DFT results

At the DFT-PBEsol level, orthorhombic Br2 Cl3 Cs2 I1 Pb2 (Pmm2) (under biaxial strain of -1% in the (001) plane) shows a hole conductivity effective mass (directional harmonic mean) of 0.211 m_0, an energy difference ΔE with respect to the unstrained lattice of 1.141 meV atom⁻¹ and a mean in-plane stress σ_∥ (positive = tensile) of -0.469 GPa.